Calculated properties

NbAu8 (space group I4/mmm) by MS1 → DOS near EF (about ±0.4 eV) 0.626 states/eV per atom
ordered TaW₂.₅Mo₀.₅N₄ (space group No. 1), neutral vacancy on the nitrogen sublattice (V_{N}) (site 3 of 8), 32-atom cell by DFT-PBEsol → DOS near EF (about ±0.4 eV) 0.378 states/eV per atom
AgAu₄Cu₂Sn₅ (space group No. 156), neutral vacancy on the copper sublattice (V_{Cu}) (next to 3 Ag, 2 Au and 3 Sn), 36-atom cell by DFT-r2SCAN → DOS near EF (about ±0.4 eV) 0.376 states/eV per atom
Ti2MoAl (space group P4/mmm) by r2SCAN+SOC → DOS near EF (about ±0.4 eV) 0.663 states/eV per atom
GaGe₄Rh₃Y₂ (space group No. 115) by HISS → DOS near EF (about ±0.4 eV) 0.346 states/eV per atom
TaV2SnS8 (space group P2/m), In substituting for V (site 2 of 2), 1 in 4 by HSE06+D3(BJ) → DOS near EF (about ±0.4 eV) 0.173 states/eV per atom, spin polarization near the Fermi level 64.68 %, M_tot per cell 4.003 μB, highest spin magnetic moment among all atomic sites 1.808 μB
C₂HfTa (space group No. 156) by DFT-HSE06 → DOS near EF (about ±0.4 eV) 0.182 states/eV per atom
TiAuAl (space group I4mm), Si substituting for Al, 1 in 9 by SCAN → DOS near EF (about ±0.4 eV) 0.504 states/eV per atom
HfCoSi (space group Pnma), Al substituting for Co, 25% Al by DFT-PBEsol → DOS near EF (about ±0.4 eV) 0.549 states/eV per atom
InS₆Ti₃ (space group No. 164), neutral native sulfur interstitial (Sᵢ), 30-atom cell by DFT-HSE06 (remark: doubtful: the cells may differ in a second way, such as a distortion that only some of them made, so their differences needn't come from the stated change) → DOS near EF (about ±0.4 eV) 0.257 states/eV per atom
CHfSZr (space group No. 164), tellurium replacing sulfur (Te_{S}), 1 in 8 by DFT-PBEsol → DOS near EF (about ±0.4 eV) 0.212 states/eV per atom
NbMo4SSe9, neutral Se vacancy (site 2 of 5) in a sheet, 30-atom cell by DFT-r2SCAN → DOS near EF (about ±0.4 eV) 0.435 states/eV per atom
B2 RuV, iridium replacing vanadium (Ir_{V}), 1 in 16 by DFT-r2SCAN → DOS near EF (about ±0.4 eV) 1.137 states/eV per atom
PtPd2Ni5Ge8 (space group Pm), Li substituting for Pd (next to 6 Ge, 2 Ni and 2 Pt), 1 in 4 by HSE12s → DOS near EF (about ±0.4 eV) 0.241 states/eV per atom
HfTa2Nb5N8 (space group P1) by r2SCAN+SOC → DOS near EF (about ±0.4 eV) 0.245 states/eV per atom
NScZr₄ (space group No. 2), neutral hydrogen in an interstitial position (Hᵢ), 36-atom cell by DFT-r2SCAN → DOS near EF (about ±0.4 eV) 0.846 states/eV per atom
CoO₂Pt (space group No. 166), lithium replacing cobalt (Li_{Co}), 1 in 7 by HSEsol → DOS near EF (about ±0.4 eV) 0.203 states/eV per atom
W (space group Pm-3n), Si substituting for W (12-fold site), 1 in 32 by DFT-r2SCAN → DOS near EF (about ±0.4 eV) 0.449 states/eV per atom
AuLaYZn (space group No. 216), copper replacing gold (Cu_{Au}), 1 in 8 by DFT-r2SCAN → DOS near EF (about ±0.4 eV) 0.801 states/eV per atom
WIr2Rh (space group Amm2), Au substituting for Ir (site 2 of 3), 1 in 16 by HSE12 → DOS near EF (about ±0.4 eV) 0.427 states/eV per atom
Mn2Ge (space group P63/mmc), As substituting for Ge, 16.7% As by TM → DOS near EF (about ±0.4 eV) 0.805 states/eV per atom, spin polarization near the Fermi level -14.26 %, M_tot per cell 23.9 μB, highest spin magnetic moment among all atomic sites 2.493 μB
TiMo2Al2 (space group P4/mbm), neutral Ti vacancy, 30-atom cell by r2SCAN+SOC → DOS near EF (about ±0.4 eV) 0.449 states/eV per atom
Ta2Ge (space group Pnma), Si substituting for Ge, 1 in 8 by r2SCAN+SOC → DOS near EF (about ±0.4 eV) 0.317 states/eV per atom
AlSc₆Sn (space group No. 123), neutral vacancy on the tin sublattice (V_{Sn}), 32-atom cell by DFT-PBEsol → DOS near EF (about ±0.4 eV) 1.494 states/eV per atom